When Sr2AlSbO6 in I4/mmm (share: 28) is calculated with PBE0 with 28% exact exchange, the band gap by PBE0 with 28% exact exchange is 4.85 eV.